First-principles data

With scalar-relativistic r²SCAN, we obtain for the He + Pt system (two neutral atoms in free space) (lowest-lying state found, rV(r)/(Z_1Z_2) in atomic units) (remark: not checked against measurements) a ratio of the interatomic potential to the unscreened nuclear Coulomb repulsion at 0.35 Å of 0.109, a ratio of the interatomic potential to the unscreened nuclear Coulomb repulsion at 0.4 Å of 0.0879, a ratio of the interatomic potential to the unscreened nuclear Coulomb repulsion at 0.45 Å of 0.0708 and a ratio of the interatomic potential to the unscreened nuclear Coulomb repulsion at 0.5 Å of 0.0571. With scalar-relativistic r²SCAN, we obtain for the Al + Ta system (two neutral atoms in free space) (lowest-lying state found, rV(r)/(Z_1Z_2) in atomic units) (remark: not checked against measurements) a ratio of the interatomic potential to the unscreened nuclear Coulomb repulsion at 0.25 Å of 0.164, a ratio of the interatomic potential to the unscreened nuclear Coulomb repulsion at 0.3 Å of 0.125, a ratio of the interatomic potential to the unscreened nuclear Coulomb repulsion at 0.35 Å of 0.0971, a ratio of the interatomic potential to the unscreened nuclear Coulomb repulsion at 0.4 Å of 0.0771, a ratio of the interatomic potential to the unscreened nuclear Coulomb repulsion at 0.45 Å of 0.0619 and a ratio of the interatomic potential to the unscreened nuclear Coulomb repulsion at 0.5 Å of 0.0499. Calculations on the Mg + Rh system (two neutral atoms in free space) (lowest-lying state found, rV(r)/(Z_1Z_2) in atomic units) with scalar-relativistic r²SCAN (remark: not checked against measurements) yield a ratio of the interatomic potential to the unscreened nuclear Coulomb repulsion at 1.1 Å of 0.00800, a ratio of the interatomic potential to the unscreened nuclear Coulomb repulsion at 1.2 Å of 0.00548, a ratio of the interatomic potential to the unscreened nuclear Coulomb repulsion at 1.3 Å of 0.00372, a ratio of the interatomic potential to the unscreened nuclear Coulomb repulsion at 1.4 Å of 0.00252, a ratio of the interatomic potential to the unscreened nuclear Coulomb repulsion at 1.5 Å of 0.00170 and a ratio of the interatomic potential to the unscreened nuclear Coulomb repulsion at 1.6 Å of 0.00107. With scalar-relativistic r²SCAN, we obtain for the Kr + Tl system (two neutral atoms in free space) (lowest-lying state found, rV(r)/(Z_1Z_2) in atomic units) (remark: not checked against measurements; lacks spin-orbit coupling, which matters here) a ratio of the interatomic potential to the unscreened nuclear Coulomb repulsion at 1.8 Å of 0.000548, a ratio of the interatomic potential to the unscreened nuclear Coulomb repulsion at 2 Å of 0.000309, a ratio of the interatomic potential to the unscreened nuclear Coulomb repulsion at 2.2 Å of 0.000172, a ratio of the interatomic potential to the unscreened nuclear Coulomb repulsion at 2.4 Å of 9.28e-05, a ratio of the interatomic potential to the unscreened nuclear Coulomb repulsion at 2.6 Å of 4.75e-05 and a ratio of the interatomic potential to the unscreened nuclear Coulomb repulsion at 2.8 Å of 2.21e-05. With scalar-relativistic r²SCAN, we obtain for an isolated pair of neutral K and Pb atoms (lowest electronic state found, the interaction energy over the bare nuclei's repulsion) (remark: not checked against measurements) a ratio of the interatomic potential to the unscreened nuclear Coulomb repulsion at 0.3 Å of 0.120, a ratio of the interatomic potential to the unscreened nuclear Coulomb repulsion at 0.35 Å of 0.0942, a ratio of the interatomic potential to the unscreened nuclear Coulomb repulsion at 0.4 Å of 0.0746, a ratio of the interatomic potential to the unscreened nuclear Coulomb repulsion at 0.45 Å of 0.0596, a ratio of the interatomic potential to the unscreened nuclear Coulomb repulsion at 0.5 Å of 0.0485 and a ratio of the interatomic potential to the unscreened nuclear Coulomb repulsion at 0.6 Å of 0.0333. Calculations on the Si + Sn system (two neutral atoms in free space) (lowest-lying state found, rV(r)/(Z_1Z_2) in atomic units) with scalar-relativistic r²SCAN (remark: not checked against measurements) yield a ratio of the interatomic potential to the unscreened nuclear Coulomb repulsion at 0.7 Å of 0.0328, a ratio of the interatomic potential to the unscreened nuclear Coulomb repulsion at 0.8 Å of 0.0228, a ratio of the interatomic potential to the unscreened nuclear Coulomb repulsion at 0.9 Å of 0.0157, a ratio of the interatomic potential to the unscreened nuclear Coulomb repulsion at 1 Å of 0.0109, a ratio of the interatomic potential to the unscreened nuclear Coulomb repulsion at 1.1 Å of 0.00774 and a ratio of the interatomic potential to the unscreened nuclear Coulomb repulsion at 1.2 Å of 0.00555. Calculations on the S + Hf system (two neutral atoms in free space) (lowest-lying state found, rV(r)/(Z_1Z_2) in atomic units) with scalar-relativistic r²SCAN (remark: not checked against measurements; lacks spin-orbit coupling, which matters here) yield a ratio of the interatomic potential to the unscreened nuclear Coulomb repulsion at 0.9 Å of 0.0106, a ratio of the interatomic potential to the unscreened nuclear Coulomb repulsion at 1 Å of 0.00739, a ratio of the interatomic potential to the unscreened nuclear Coulomb repulsion at 1.1 Å of 0.00513, a ratio of the interatomic potential to the unscreened nuclear Coulomb repulsion at 1.2 Å of 0.00358, a ratio of the interatomic potential to the unscreened nuclear Coulomb repulsion at 1.3 Å of 0.00246 and a ratio of the interatomic potential to the unscreened nuclear Coulomb repulsion at 1.4 Å of 0.00156. Calculations on the Ni + Se system (two neutral atoms in free space) (lowest-lying state found, rV(r)/(Z_1Z_2) in atomic units) with scalar-relativistic r²SCAN (remark: not checked against measurements) yield a ratio of the interatomic potential to the unscreened nuclear Coulomb repulsion at 0.25 Å of 0.178, a ratio of the interatomic potential to the unscreened nuclear Coulomb repulsion at 0.3 Å of 0.141, a ratio of the interatomic potential to the unscreened nuclear Coulomb repulsion at 0.35 Å of 0.109, a ratio of the interatomic potential to the unscreened nuclear Coulomb repulsion at 0.4 Å of 0.0850, a ratio of the interatomic potential to the unscreened nuclear Coulomb repulsion at 0.45 Å of 0.0675 and a ratio of the interatomic potential to the unscreened nuclear Coulomb repulsion at 0.5 Å of 0.0548. Calculations on an isolated pair of neutral Rb and Sn atoms (lowest electronic state found, the interaction energy over the bare nuclei's repulsion) with scalar-relativistic r²SCAN (remark: not checked against measurements) yield a ratio of the interatomic potential to the unscreened nuclear Coulomb repulsion at 1.3 Å of 0.00348, a ratio of the interatomic potential to the unscreened nuclear Coulomb repulsion at 1.4 Å of 0.00261, a ratio of the interatomic potential to the unscreened nuclear Coulomb repulsion at 1.5 Å of 0.00196, a ratio of the interatomic potential to the unscreened nuclear Coulomb repulsion at 1.6 Å of 0.00147, a ratio of the interatomic potential to the unscreened nuclear Coulomb repulsion at 1.8 Å of 0.000818 and a ratio of the interatomic potential to the unscreened nuclear Coulomb repulsion at 2 Å of 0.000450. Calculations on the Ar + Cd system (two neutral atoms in free space) (lowest-lying state found, rV(r)/(Z_1Z_2) in atomic units) with scalar-relativistic r²SCAN (remark: not checked against measurements) yield a ratio of the interatomic potential to the unscreened nuclear Coulomb repulsion at 1.3 Å of 0.00439, a ratio of the interatomic potential to the unscreened nuclear Coulomb repulsion at 1.4 Å of 0.00327, a ratio of the interatomic potential to the unscreened nuclear Coulomb repulsion at 1.5 Å of 0.00244, a ratio of the interatomic potential to the unscreened nuclear Coulomb repulsion at 1.6 Å of 0.00182, a ratio of the interatomic potential to the unscreened nuclear Coulomb repulsion at 1.8 Å of 0.00103 and a ratio of the interatomic potential to the unscreened nuclear Coulomb repulsion at 2 Å of 0.000591. Calculations on an isolated pair of neutral H and Sn atoms (lowest electronic state found, the interaction energy over the bare nuclei's repulsion) with scalar-relativistic r²SCAN (remark: not checked against measurements) yield a ratio of the interatomic potential to the unscreened nuclear Coulomb repulsion at 1.2 Å of 0.00288, a ratio of the interatomic potential to the unscreened nuclear Coulomb repulsion at 1.3 Å of -0.000272 and a ratio of the interatomic potential to the unscreened nuclear Coulomb repulsion at 1.4 Å of -0.00261. With scalar-relativistic r²SCAN, we obtain for the B + N system (two neutral atoms in free space) (lowest-lying state found, rV(r)/(Z_1Z_2) in atomic units) (remark: not checked against measurements) a ratio of the interatomic potential to the unscreened nuclear Coulomb repulsion at 0.6 Å of 0.0788, a ratio of the interatomic potential to the unscreened nuclear Coulomb repulsion at 0.7 Å of 0.0488, a ratio of the interatomic potential to the unscreened nuclear Coulomb repulsion at 0.8 Å of 0.0261, a ratio of the interatomic potential to the unscreened nuclear Coulomb repulsion at 0.9 Å of 0.0102, a ratio of the interatomic potential to the unscreened nuclear Coulomb repulsion at 1 Å of -0.000455 and a ratio of the interatomic potential to the unscreened nuclear Coulomb repulsion at 1.1 Å of -0.00687. Calculations on an isolated pair of neutral H and Os atoms (lowest electronic state found, the interaction energy over the bare nuclei's repulsion) with scalar-relativistic r²SCAN (remark: not checked against measurements; lacks spin-orbit coupling, which matters here) yield a ratio of the interatomic potential to the unscreened nuclear Coulomb repulsion at 1 Å of 0.00553, a ratio of the interatomic potential to the unscreened nuclear Coulomb repulsion at 1.1 Å of 0.00211, a ratio of the interatomic potential to the unscreened nuclear Coulomb repulsion at 1.2 Å of -0.000346 and a ratio of the interatomic potential to the unscreened nuclear Coulomb repulsion at 1.3 Å of -0.00207. With scalar-relativistic r²SCAN, we obtain for the Co + As system (two neutral atoms in free space) (lowest-lying state found, rV(r)/(Z_1Z_2) in atomic units) (remark: not checked against measurements; r2SCAN's free Co atom has a configuration that isn't the lowest in CCSD(T)) a ratio of the interatomic potential to the unscreened nuclear Coulomb repulsion at 1.5 Å of 0.000735, a ratio of the interatomic potential to the unscreened nuclear Coulomb repulsion at 1.6 Å of 0.000342, a ratio of the interatomic potential to the unscreened nuclear Coulomb repulsion at 1.8 Å of -0.000136 and a ratio of the interatomic potential to the unscreened nuclear Coulomb repulsion at 2 Å of -0.000342. With scalar-relativistic r²SCAN, we obtain for an isolated pair of neutral F and Mo atoms (lowest electronic state found, the interaction energy over the bare nuclei's repulsion) (remark: not checked against measurements) a ratio of the interatomic potential to the unscreened nuclear Coulomb repulsion at 0.2 Å of 0.265, a ratio of the interatomic potential to the unscreened nuclear Coulomb repulsion at 0.25 Å of 0.207, a ratio of the interatomic potential to the unscreened nuclear Coulomb repulsion at 0.3 Å of 0.162, a ratio of the interatomic potential to the unscreened nuclear Coulomb repulsion at 0.35 Å of 0.129, a ratio of the interatomic potential to the unscreened nuclear Coulomb repulsion at 0.4 Å of 0.104 and a ratio of the interatomic potential to the unscreened nuclear Coulomb repulsion at 0.45 Å of 0.0853. With scalar-relativistic r²SCAN, we obtain for the N + Ne system (two neutral atoms in free space) (lowest-lying state found, rV(r)/(Z_1Z_2) in atomic units) (remark: not checked against measurements) a ratio of the interatomic potential to the unscreened nuclear Coulomb repulsion at 2.2 Å of 0.000526, a ratio of the interatomic potential to the unscreened nuclear Coulomb repulsion at 2.4 Å of 0.000231 and a ratio of the interatomic potential to the unscreened nuclear Coulomb repulsion at 2.6 Å of 8.9e-05. Calculations on the Co + Te system (two neutral atoms in free space) (lowest-lying state found, rV(r)/(Z_1Z_2) in atomic units) with scalar-relativistic r²SCAN (remark: not checked against measurements) yield a ratio of the interatomic potential to the unscreened nuclear Coulomb repulsion at 0.3 Å of 0.129, a ratio of the interatomic potential to the unscreened nuclear Coulomb repulsion at 0.35 Å of 0.102, a ratio of the interatomic potential to the unscreened nuclear Coulomb repulsion at 0.4 Å of 0.0814, a ratio of the interatomic potential to the unscreened nuclear Coulomb repulsion at 0.45 Å of 0.0658, a ratio of the interatomic potential to the unscreened nuclear Coulomb repulsion at 0.5 Å of 0.0524 and a ratio of the interatomic potential to the unscreened nuclear Coulomb repulsion at 0.6 Å of 0.0335. With scalar-relativistic r²SCAN, we obtain for the Ga + Os system (two neutral atoms in free space) (lowest-lying state found, rV(r)/(Z_1Z_2) in atomic units) (remark: not checked against measurements) a ratio of the interatomic potential to the unscreened nuclear Coulomb repulsion at 0.8 Å of 0.0109 and a ratio of the interatomic potential to the unscreened nuclear Coulomb repulsion at 0.9 Å of 0.00741. With scalar-relativistic r²SCAN, we obtain for the S + Ir system (two neutral atoms in free space) (lowest-lying state found, rV(r)/(Z_1Z_2) in atomic units) (remark: not checked against measurements) a ratio of the interatomic potential to the unscreened nuclear Coulomb repulsion at 0.7 Å of 0.0220, a ratio of the interatomic potential to the unscreened nuclear Coulomb repulsion at 0.8 Å of 0.0152 and a ratio of the interatomic potential to the unscreened nuclear Coulomb repulsion at 0.9 Å of 0.0104. With scalar-relativistic r²SCAN, we obtain for an isolated pair of neutral Y and La atoms (lowest electronic state found, the interaction energy over the bare nuclei's repulsion) (remark: not checked against measurements) a ratio of the interatomic potential to the unscreened nuclear Coulomb repulsion at 0.8 Å of 0.0155, a ratio of the interatomic potential to the unscreened nuclear Coulomb repulsion at 0.9 Å of 0.0112 and a ratio of the interatomic potential to the unscreened nuclear Coulomb repulsion at 1 Å of 0.00828. With scalar-relativistic r²SCAN, we obtain for the Kr + Re system (two neutral atoms in free space) (lowest-lying state found, rV(r)/(Z_1Z_2) in atomic units) (remark: not checked against measurements; lacks spin-orbit coupling, which matters here) a ratio of the interatomic potential to the unscreened nuclear Coulomb repulsion at 1.1 Å of 0.00408, a ratio of the interatomic potential to the unscreened nuclear Coulomb repulsion at 1.2 Å of 0.00290, a ratio of the interatomic potential to the unscreened nuclear Coulomb repulsion at 1.3 Å of 0.00209, a ratio of the interatomic potential to the unscreened nuclear Coulomb repulsion at 1.4 Å of 0.00149, a ratio of the interatomic potential to the unscreened nuclear Coulomb repulsion at 1.5 Å of 0.00107 and a ratio of the interatomic potential to the unscreened nuclear Coulomb repulsion at 1.6 Å of 0.000769. Calculations on the Cr + Rh system (two neutral atoms in free space) (lowest-lying state found, rV(r)/(Z_1Z_2) in atomic units) with scalar-relativistic r²SCAN (remark: not checked against measurements) yield a ratio of the interatomic potential to the unscreened nuclear Coulomb repulsion at 1.2 Å of 0.00278, a ratio of the interatomic potential to the unscreened nuclear Coulomb repulsion at 1.3 Å of 0.00169, a ratio of the interatomic potential to the unscreened nuclear Coulomb repulsion at 1.4 Å of 0.000968, a ratio of the interatomic potential to the unscreened nuclear Coulomb repulsion at 1.5 Å of 0.000510, a ratio of the interatomic potential to the unscreened nuclear Coulomb repulsion at 1.6 Å of 0.000205 and a ratio of the interatomic potential to the unscreened nuclear Coulomb repulsion at 1.8 Å of -0.000110. With scalar-relativistic r²SCAN, we obtain for the V + Br system (two neutral atoms in free space) (lowest-lying state found, rV(r)/(Z_1Z_2) in atomic units) (remark: not checked against measurements; r2SCAN's free V atom has a configuration that isn't the lowest in CCSD(T)) a ratio of the interatomic potential to the unscreened nuclear Coulomb repulsion at 1.5 Å of 0.00149, a ratio of the interatomic potential to the unscreened nuclear Coulomb repulsion at 1.6 Å of 0.000838, a ratio of the interatomic potential to the unscreened nuclear Coulomb repulsion at 1.8 Å of -2.4e-05 and a ratio of the interatomic potential to the unscreened nuclear Coulomb repulsion at 2 Å of -0.000491. With scalar-relativistic r²SCAN, we obtain for an isolated pair of neutral Sc and Au atoms (lowest electronic state found, the interaction energy over the bare nuclei's repulsion) (remark: not checked against measurements) a ratio of the interatomic potential to the unscreened nuclear Coulomb repulsion at 0.7 Å of 0.0207, a ratio of the interatomic potential to the unscreened nuclear Coulomb repulsion at 0.8 Å of 0.0138, a ratio of the interatomic potential to the unscreened nuclear Coulomb repulsion at 0.9 Å of 0.00939, a ratio of the interatomic potential to the unscreened nuclear Coulomb repulsion at 1 Å of 0.00646, a ratio of the interatomic potential to the unscreened nuclear Coulomb repulsion at 1.1 Å of 0.00447 and a ratio of the interatomic potential to the unscreened nuclear Coulomb repulsion at 1.2 Å of 0.00308.